compound & symmetry & system & method & remark & a_iso(²⁷Al) [MHz] & ²⁷Al anisotropic hyperfine constant b (A∥ = a + 2b) [MHz] \\
\hline
wurtzite AlN & P63mc & Cr on Al's site, charge -1, spin 2, about C3v symmetry, nucleus: Al with 4 N at 1.85 to 1.91 Å, 3.08 Å from the atom with the most spin, mean of 3 alike & PBEsol on HSE06 geometries & the isotropic part lacks core polarization & 2.91 & 0.63 \\
corundum (aluminum oxide) & - & Zr–Zr complex (ZrAl–ZrAl), charge -1, spin 1/2, about Ci symmetry, nucleus: Al with 6 O at 1.82 to 1.99 Å, 3.24 Å from the atom with the most spin, mean of 2 alike & PBEsol on HSE06 geometries & the isotropic part lacks core polarization & 26.5 & 0.49 \\